YNi2In3 (P6/mmm)
functional: DFT (r2SCAN)
plasma energy ħω_p: 4.98 eV
Fermi-surface rms average of v$_{F}$: 6.06 ×10⁵ m/s
resistivity–mean free path product (ρλ): 12.7 ×10⁻¹⁶ Ω m²
lowest free-carrier plasma energy: 4.93 eV
Drude plasma energy (maximum over directions): 5.07 eV
ρλ along the most favorable axis: 12.2 ×10⁻¹⁶ Ω m²

K2Rh2USe6 (No. 12)
functional: r2SCAN+rVV10
effective mass of electrons at an angle of 4° to the crystallographic a axis: 0.95 m_e
effective electron mass in the b direction: 1.3 m_e
electron effective mass m$_{e}$* at 4° from the (001) normal: 3.9 m_e